{"compound": "Ti₁₀FeAs₅", "space_group": "I422, #97", "method": "r2SCAN", "states at the Fermi level [per eV per atom]": 0.65}